compound, system, functional, remark, harmonic free energy of adsorption at 10 Pa (200 °C) [eV], harmonic free energy of adsorption at 10 Pa (300 °C) [eV], harmonic free energy of adsorption at 10 Pa (400 °C) [eV]
SiH3F adsorbed on Mo(321), -, rev-vdW-DF2, "this method missed its lab check on binding energies; some starts fell apart, so it may be short-lived", -1.12, -0.87, -0.62
CH3CCH on Si-terminated C54-TiSi2(111), -, rev-vdW-DF2, this method missed its lab check on binding energies, -1.01, -0.74, -0.47
single-atom Cl adsorbate on the Ru(0001) facet, -, RPBE//rev-vdW-DF2, the same calculation in rev-vdW-DF2 missed its lab check on binding energies, -2.38, -2.17, -1.96
SiI3CH3 on Si-terminated TaSi2(10-12), -, optB88-vdW//rev-vdW-DF2, the same calculation in rev-vdW-DF2 missed its lab check on binding energies, 0.62, 0.89, 1.15
Al(CH2CHCH2)I2/NiAl(110) with mixed Al/Ni termination, -, r2SCAN+rVV10//rev-vdW-DF2, "the same calculation in rev-vdW-DF2 missed its lab check on binding energies; a bond is so stretched that an adsorbate may be little more than its pieces; some starts fell apart, so it may be short-lived", -1.15, -0.86, -0.58
CH3CCH on Si-terminated NbSi2(10-12), -, r2SCAN+rVV10//rev-vdW-DF2, the same calculation in rev-vdW-DF2 missed its lab check on binding energies, -1.47, -1.20, -0.93
IrI3/IrAl(110) with mixed Al/Ir termination, -, optB88-vdW//rev-vdW-DF2, "the same calculation in rev-vdW-DF2 missed its lab check on binding energies; some starts fell apart, so it may be short-lived", -4.16, -3.86, -3.55
HiPr-amd adsorbed on Cu(111), "HiPr-amd: N,N'-diisopropylacetamidine", r2SCAN+rVV10//rev-vdW-DF2, the same calculation in rev-vdW-DF2 missed its lab check on binding energies, 0.07, 0.36, 0.65
AlH2(acac) adsorbed on Al/Rh-terminated RhAl(110), acac: acetylacetonate, r2SCAN+rVV10//rev-vdW-DF2, the same calculation in rev-vdW-DF2 missed its lab check on binding energies, -2.33, -2.05, -1.78
cyclo[CH(SiI3)CHCHCHCH] adsorbed on Ni/Si-terminated NiSi(010) (axes b < a < c), -, r2SCAN+rVV10//rev-vdW-DF2, the same calculation in rev-vdW-DF2 missed its lab check on binding energies, -1.37, -1.03, -0.70
HF adsorbed on Al-terminated Al3Ti(110), -, rev-vdW-DF2, this method missed its lab check on binding energies, 0.62, 0.79, 0.97
Al(C2H5)2Cl on Al-terminated RuAl(100), -, RPBE//rev-vdW-DF2, the same calculation in rev-vdW-DF2 missed its lab check on binding energies, 0.71, 1.01, 1.31
cyclic surface species [CH(SiCl3)CHCHCHCH] on the Si termination of CoSi2(111), -, optB88-vdW//rev-vdW-DF2, the same calculation in rev-vdW-DF2 missed its lab check on binding energies, 0.53, 0.81, 1.09
cyclo[C(CH2)CHCHCHCH]* on Rh(211), -, rev-vdW-DF2, this method missed its lab check on binding energies, -2.33, -2.04, -1.76
EtCpH/Co(0001), EtCpH: 1-ethylcyclopentadiene, optB88-vdW//rev-vdW-DF2, the same calculation in rev-vdW-DF2 missed its lab check on binding energies, -0.28, 0.01, 0.30
cyclo[CH2CH2CH2CHCH] adsorbed on Si-terminated MnP-type RhSi(011) (axes b < a < c), -, r2SCAN+rVV10//rev-vdW-DF2, the same calculation in rev-vdW-DF2 missed its lab check on binding energies, 0.17, 0.45, 0.73